Simulation summary

Q: What does PBEsol give for MnCo2 [Fmmm]?
A: The spin polarization near E$_{F}$ is -14.01 % and the maximum local spin moment is 1.786 μ_B.

Task: estimate the PBEsol result for CrRu$_{3}$Zn$_{2}$ [P4/mmm].
Answer: spin polarization near E$_{F}$ 16.04 %

Task: estimate the rev-vdW-DF2 result for HfTiI5Br [Amm2] (2 + 2 superlattice) (remark: doubtful: the k-mesh, or the interpolation on it, may be too coarse).
Answer: spin polarization near E$_{F}$ 46.25 % and maximum local spin moment 0.441 μ_B

Task: estimate the r²SCAN result for L21 Co$_{2}$FeGe (remark: doubtful).
Answer: spin polarization near E$_{F}$ 30.38 %

Task: estimate the r²SCAN result for Au$_{2}$Li$_{2}$Ni [Pmmn] (2/2 superlattice).
Answer: spin polarization near E$_{F}$ -37.33 %

Q: What does PBEsol give for NiRh$_{3}$ [Pm-3m]?
A: The spin polarization near E$_{F}$ is -6.05 %.